Simulation summary

| Crystal | Space group | Case | Functional | Magnetic moment of W [μB] |
|---|---|---|---|---|
| cubic Ir | Fm$\bar{3}$m, cubic | W impurity on the (111) surface, W adsorbed at a terrace fcc site, one atom every 8.1 Å along the step direction, unreconstructed stepped (332) surface with 12.5 Å wide terraces separated by close-packed, {111}-microfaceted B steps | GGA-PBEsol | 0.0 |